Within DFT-PBEsol, a free-standing 2D crystal of Cu$_{4}$S$_{3}$O is found to have a work function φ of 5.03 eV.

Within DFT-PBE, the Zr$_{3}$NbC$_{4}$(11$\bar{2}$0) surface in #166 (d$_{slab}$ = 8.2 Å) is found to have a work function φ of 3.41 eV.